Simulation summary

Calculations on the etch step (*O)SiF3 + HF(g) + H2O(g) → *OH + H2O(g) + SiF4(g) (HF breaking the last Si-O back bond, with H2O as the proton's relay; once the site has reacted with 1 HF) on OH-terminated a-SiO2, 4.1 OH/nm² (one Si at the site coordinated before the step to F at 1.56, 1.57 and 1.57 Å and O at 1.59 Å, 1.45 nm² simulation cell) with RPBE//r²SCAN+rVV10 (remark: not checked against measurements; one patch of a glass that a learned potential made; one site of one small amorphous model; the surface is metastable, as it has a lower form) yield a joint adsorption energy of both molecules prior to reaction, with negative values for bound states of -0.77 eV, a ΔEr from isolated reactants to desorbed products of -0.49 eV, a reaction energy from the separated reactants to the adsorbed products, before desorption of -0.44 eV and an energy change on desorption of both gaseous products of -0.05 eV.
With RPBE//r²SCAN+rVV10, we obtain for the etch step (*Si)Si(OH)3 + H2O(g) + NH3(g) → *SiH + NH3(g) + Si(OH)4(g) (H2O breaking the last Si-Si back bond, with NH3 as the proton's relay; once the site has reacted with 2 H2O) on Si(100)(2×1)-H, one H atop each dimer atom (in-plane supercell area: 1.18 nm2) (remark: not checked against measurements) a joint adsorption energy of both molecules prior to reaction, with negative values for bound states of -0.45 eV, a ΔEr from isolated reactants to desorbed products of -1.63 eV, a reaction energy from the separated reactants to the adsorbed products, before desorption of -1.34 eV and an energy change on desorption of both gaseous products of -0.29 eV.